Calculated properties

Crystal	Symmetry	System	Method	Result
potassium tetrafluoroferrate(III) (KFeF<sub>4</sub>)	Cmcm	-	r2SCAN linear response, mean field	molecular-field Néel point from a linear-response calculation 449 K
Ba3TiTc2O9	P4/mmm	-	r2SCAN linear response, mean field	molecular-field Néel point from a linear-response calculation 1165 K
MnFe<sub>2</sub>TcO<sub>6</sub>	Pc	transition: Néel	r2SCAN+U linear response	molecular-field Néel point from a linear-response calculation 784 K; Weiss temperature from linear-response exchange parameters -755 K; magnon band width W<sub>mag</sub> (linear-response method) 161 meV; linear-response magnon speed 26.1 km/s
zinc-blende cobalt monoxide	-	transition: Néel	r2SCAN linear response, mean field	molecular-field Néel point from a linear-response calculation 159 K
RbCoO<sub>2</sub>	I-42d	-	r2SCAN linear response, mean field	molecular-field Néel point from a linear-response calculation 1237 K
NH<sub>4</sub>FeS<sub>2</sub>	C2/m	transition: Néel	r2SCAN linear response, mean field	molecular-field Néel point from a linear-response calculation 2053 K
CsVI3	P63/mmc	transition: Néel	r2SCAN linear response	molecular-field Néel point from a linear-response calculation 291 K; Weiss temperature from linear-response exchange parameters -251 K
Cs2CoFe2O6	I-42d	-	r2SCAN linear response, mean field	molecular-field Néel point from a linear-response calculation 2152 K
LiCa<sub>2</sub>CoN<sub>2</sub>	Pmmm	transition: Néel	r2SCAN linear response, mean field	molecular-field Néel point from a linear-response calculation 1332 K
K<sub>4</sub>MnO<sub>3</sub>I<sub>2</sub>	C2/m	transition: Néel	r2SCAN linear response, mean field	molecular-field Néel point from a linear-response calculation 609 K
CsTiCl4	P4/mmm	-	r2SCAN linear response, mean field	molecular-field Néel point from a linear-response calculation 131 K
MoF3	Pnma	transition: Néel	r2SCAN linear response	molecular-field Néel point from a linear-response calculation 1310 K; Weiss temperature from linear-response exchange parameters -1240 K; linear-response magnon speed 51.9 km/s